First-principles data

pristine W(110), reaction Hf(NMe2)4 → C8H23HfN4* + H* (by C-H scission; Hf(NMe2)4 = tetrakis(dimethylamido)hafnium) at a full inhibitor layer of dichlorodimethylsilane (bound by SiMe2Cl2 → SiC2H6* + 2 Cl*; 2.0 per nm²), less one molecule per cell,, supercell area of 1.48 nm² by r²SCAN+rVV10 => Bader charge of the reacting W atom at the transition state 0.14 e, Bader charge of the reacting C atom at the transition state 0.53 e, Bader charge of the reacting H atom at the transition state -0.31 e